MgAu8Al2 [C2/m]
functional: DFT (r2SCAN)
mean Bader basin volume (Mg): 5.6 Å³
mean Bader basin volume (Au): 20.9 Å³
mean Bader basin volume (Al): 6.5 Å³